First-principles data

Formula  Space group  Case  Functional  Remark  Result
tetragonal In₃CuPd₁₂  P4/mmm  Hg_In defect (site 1 of 2), 1 out of 6  r²SCAN  -  near-Fermi-level density of states (DOS, window half-width ≈ 0.4 eV) 0.775 states/eV per atom
rhombohedral ordered Sr₀.₅Ca₀.₅TiF₆  R3̄m  -  r2SCAN+D3(BJ)-ATM  -  maximum phonon frequency at Γ (simulation cell) 645.0 cm^-1
cubic BaB₆  Pm3̄m  Cl_B defect, Cl doping level: 2.08%  PBEsol  -  a-axis lattice constant 4.267 Å; average of the 5 shortest interatomic distances from the doping site 2.230 Å; change in cell volume per atom 1.882 %
tetragonal PtCo₂  I4₁/amd  -  PBEsol  -  magnetization M 1.29 μB/atom
Rb2CaZnF6  Fm-3m  neutral F vacancy, 40-atom cell  HSE06  -  computed widest DOS gap near the Fermi level EF 5.075 eV; computed occupied-unoccupied gap 1.598 eV; total spin moment per cell 1 Bohr magnetons; maximum local spin moment 0.113 Bohr magnetons
triclinic InAl₅P₂Bi₃As  P1  -  r²SCAN  -  hole effective mass mh* harmonically averaged over directions 0.105 m_e
InSbSnS  R3m  (11-20) surface, 9.5 Å film  r²SCAN  -  average nearest-neighbor distance 2.628 Å; film thickness (nucleus to nucleus) 7.893 Å; shortest interatomic contact 2.524 Å
orthorhombic GaZn₃Hf₂  Pmm2  V_Hf (q = 0) defect (next to 2 Ga, 2 Hf and 10 Zn), simulation box of 36 atoms  PBEsol  -  near-Fermi-level density of states (DOS, window half-width ≈ 0.4 eV) 0.465 states/eV per atom
cubic GaRhFeZr  F4̄3m  (110) surface plane, 8.6 Å thick  rMS-RPBEl  doubtful  workfunction 4.06 eV
orthorhombic SnSi₂Ge₃  Cmc2₁  (010) surface plane, slab thickness 10.5 Å, H-passivated  WC  doubtful: it includes the strain energy of another functional's geometry  surface energy referenced to the bulk and molecular H₂ 0.240 J/m^2
Pt4NiCu4  I4/mmm  -  PBEsol  -  lowest Γ-point phonon frequency excluding acoustic modes (imaginary reported as negative) 77.22 cm^-1
Mo3Al8  C2/m  (100) surface, 4.5 Å film  MGGAC  -  near-Fermi-level density of states (DOS, window half-width ≈ 0.2 eV) 0.496 states/eV per atom
tetragonal Cu₂CeSi₂  I4/mmm  (100) surface plane, 6.0 Å thick  r2SCAN+D3(BJ)+SOC  doubtful: it includes the strain energy of another functional's geometry  surface energy per unit area 2.06 J/m^2
rhombohedral ordered Cs₀.₅K₀.₅OsF₆  R3̄m  -  mBEEF  -  ΔHf -2.28 eV atom⁻¹
tetragonal AgIrBa₂C  P4/mmm  V_C (q = 0) defect, simulation box of 30 atoms  PBEsol  -  near-Fermi-level density of states (DOS, window half-width ≈ 0.4 eV) 0.542 states/eV per atom
ReOF2  C2/m  -  r2SCAN+rVV10  -  ΔHf -1.99 eV atom⁻¹